When the (11-20) surface of ZnSiN2 (P3m1) (6.1 Å film) is calculated with GGA-PBEsol, the calculated smallest direct gap is 1.320 eV.
We ran DFT-LDA on I_Te (next to 3 W) in hexagonal WMoTe₄ (tungsten molybdenum telluride) (P-6m2) (1-in-16 doping, with +1% equibiaxial strain parallel to (0001)) (remark: doubtful: it includes the strain energy of another functional's geometry) and found that its substitution energy is 0.58 eV.
When Se_Bi in tetragonal Tl₂SbBi (P4/mmm) (1-in-8 replacement) is calculated with optB88-vdW (remark: doubtful: it includes the strain energy of another functional's geometry), the substitution energy is -0.29 eV.
When triclinic BiSbSeTe₂ (P1) is calculated with HSE06@PBE (remark: doubtful: the step to a band edge, which was taken from another method's bands, may not hold here), the calculated gap between filled and empty levels is 0.000 eV.